PbHgTc₂O₈ (lead mercury technetium oxide) (R-3m); r²SCAN; Bader volume averaged over Pb sites 21.6 Å³; Bader volume averaged over Hg sites 41.6 Å³; Bader volume averaged over Tc sites 11.1 Å³; Bader volume averaged over O sites 17.7 Å³
intermetallic PdPtCu₂ (Fm-3m); r²SCAN; Bader volume averaged over Pd sites 15.0 Å³; Bader volume averaged over Pt sites 17.7 Å³; Bader volume averaged over Cu sites 10.3 Å³
intermetallic ScCoZn (Pnma); r²SCAN; Bader volume averaged over Sc sites 11.3 Å³; Bader volume averaged over Co sites 18.7 Å³; Bader volume averaged over Zn sites 16.3 Å³
UPt₂Si₂ (uranium platinum silicide) (P4/nmm); r²SCAN; Bader volume averaged over U sites 20.1 Å³; Bader volume averaged over Pt sites 22.4 Å³; Bader volume averaged over Si sites 11.3 Å³
C₂₆H₃₄N₂O₄S₄ (P-1); r²SCAN+rVV10; Bader volume averaged over C sites 9.2 Å³; Bader volume averaged over H sites 6.4 Å³; Bader volume averaged over O sites 15.9 Å³; Bader volume averaged over N sites 12.1 Å³; Bader volume averaged over S sites 22.2 Å³
K₃Zn₂MnF₉ (potassium zinc manganese fluoride) (P4/mmm); r²SCAN+U; Bader volume averaged over K sites 18.1 Å³; Bader volume averaged over Zn sites 8.4 Å³; Bader volume averaged over Mn sites 9.3 Å³; Bader volume averaged over F sites 14.0 Å³
K2YbCuCl6 (Fm-3m); r²SCAN+rVV10; Bader volume averaged over K sites 23.2 Å³; Bader volume averaged over Yb sites 13.9 Å³; Bader volume averaged over Cu sites 10.9 Å³; Bader volume averaged over Cl sites 31.0 Å³
Sc3FeB7 (Cmcm); r²SCAN; Bader volume averaged over Sc sites 9.7 Å³; Bader volume averaged over Fe sites 9.6 Å³; Bader volume averaged over B sites 9.7 Å³